Simulation summary

When Al(CH3)2Cl on the Al/Sc-terminated (111) surface of Al3Sc is calculated with RPBE//rev-vdW-DF2 (remark: the same calculation in rev-vdW-DF2 missed its lab check; some starts fell apart, so it may be short-lived), the Ead (negative = bound) is -0.59 eV and the energy of formation from Al(s), CH4(g), HCl(g) and H2(g) is -0.34 eV.
We ran r2SCAN on O interstitial in an amorphous Ga-Zn mixed oxide (Ga:Zn = 2:1 by moles of metal) (where at net charge 0 the defect is a peroxide dumbbell, its two O ends bound to Ga at 2.06/2.22 Å and 1.95/2.08 Å respectively) (remark: a learned potential made the glass; not checked against measurements, and a related check on crystals missed; a single hole may be bound too weakly; one site in one model) and found that its transition level ε(0/−) measured down from the CBM is 1.22 eV, its transition level ε(−/2−) measured down from the CBM is 1.10 eV, its transition level ε(0/−) measured from the VBM is 0.44 eV and its transition level ε(−/2−) measured from the VBM is 0.56 eV.
We ran B2GP-PLYP-D3(BJ)//ωB97X-D3(BJ) on the gas-phase dissociative electron attachment e⁻ + Cu(acac)2 → Cu(acac) + acac⁻ (acac: acetylacetonato) (remark: not checked against measurements) and found that its 0 K thermochemical limit for the reaction is -0.18 eV.
When rutile-structured TiO2 with Ti-site Hf substitution (1 in 8 f.u.) ((101)-oriented film, in-plane lattice fixed to that of MoO2, space group P1, axes as in undistorted rutile) is calculated with PBEsol (remark: not checked against measurements; for one orientation of the dopants; the cell is polar, so this may be a frozen ferroelectric's response; undoped rutile TiO2 comes out much too soft; includes local shifts around the defects), the polarization estimated from nominal ionic charges is 6.5 μC cm⁻².
When the reaction Si-C + NH3 → Si-NH2 + H-C of one molecule with one Si-C bond in bridged organosilica glass (SiCOH) with 25% CH2 and 75% O bridges (simulated as Si32C16O48H32) (at one 1.88 Å Si–C linkage selected for a low-energy saddle point, target Si bonded to 1 O and 3 C, leaving C to 2 H and 2 Si, with Si–C–X angles of 103°, 112° and 120°) is calculated with rev-vdW-DF2 on r2SCAN+rVV10 geometries (remark: the same calculation in r2SCAN+rVV10 missed its lab check on reaction energies; the glass is a bond-switching model), the reaction energy ΔE referenced to the isolated molecule and the bare glass, negative if favorable is -0.32 eV.
We ran HSE06 on r2SCAN geometries on Si3Ge (P-4m2 phase) in which phosphorus substitutes for 2.08% of the silicon (7.5×10²⁰ P atoms per cubic centimeter) (ordered alloy, periodic array of neutral dopants, site beside 4 Si, at the undoped r2SCAN lattice, site symmetry -42m, no spin-orbit coupling) (remark: not checked against measurements; another form is close in energy, and other methods may prefer it) and found that its EF − EC (rigid-band approximation, undoped host at the same electron concentration) is 0.404 eV and its DOS(EF) of the pristine host under equivalent rigid-band electron doping is 4.1e+21 per eV per cm³.
When F at an interstitial site in amorphous In-Ga-Zn oxide (In:Ga:Zn = 2:1:2 at. ratio) (fluoride site in the -1 state, F–cation distances 2.18 Å (Zn), 2.30 Å (In), 2.45 Å (In), EF at the CB edge, vs. ½F2) is calculated with HISS (remark: a learned potential made the glass; not checked against measurements; one site in one model), the defect formation energy E^f[X^q] for q = -1 is -3.51 eV.
When the gas-phase reaction SnCl4 + HF → SnFCl3 + HCl is calculated with CCSD(T)//PBE0-D3(BJ) (remark: not checked against measurements; the barrier from the reactants' complex may be much higher), the one-step activation enthalpy at 298 K relative to the separated reactants is 70.3 kJ/mol.
When the reaction Si-H* + Si2H6 → Si-SiH3* + SiH4 on Si(100)-(2×1), with one H on each dimer atom (1.18 nm² cell, gas at 10 Pa) is calculated with transition-state theory on optB88-vdW//r2SCAN+rVV10 (remark: r2SCAN+rVV10 missed its lab check on sticking probabilities), the Arrhenius activation energy for reaction from the adsorbed state (250 °C) is 2.21 eV, the log10[k(250 °C)/s⁻¹] for the adsorbed precursor state reacting is -8.9, the log kb (base 10, backward reaction, s⁻¹) at 250 °C is -11.1 and the log10 of the fraction of impinging molecules that react at 250 °C is -21.1.
We ran RPBE//rev-vdW-DF2 on the reaction Al(acac)Cl2* → AlCl2* + acac* on Al/Ni-terminated NiAl(110) (acac: acetylacetonate) (remark: the reactant is unbound in this method, so this means little) and found that its activation energy from the adsorbed reactant is 0.91 eV.
We ran LAK on r2SCAN geometries on a Ga atom (bonded to 6 O; to 4 O without the defect; 3.55 Å from the defect) at an O vacancy holding one H (charge +1; as H on metal; the missing O was bonded to 3 Ga; nearest metals Ga at 1.7 Å, Ga at 1.8 Å, Ga at 2.4 Å, Ga at 3.0 Å and Ga at 3.1 Å) in a-Ga2O3 (remark: such values missed their lab check; a learned potential made the glass; includes a lasting rearrangement of the glass) and found that its ⁷¹Ga NMR quadrupolar coupling parameter C_Q is -13.4 MHz.
When the reaction BuSH → SBu* + H* (by S-H scission; BuSH = butanethiol) on clean Rh(111) surface (0.99 nm² periodic slab model) is calculated with optB88-vdW//r2SCAN+rVV10 (remark: r2SCAN+rVV10 missed its lab check on barriers; its electronic state is in doubt; r2SCAN+rVV10's magnetism here may be an artefact), the Ea from the adsorbed state is 0.16 eV and the ETS relative to the separated reactants is -1.46 eV.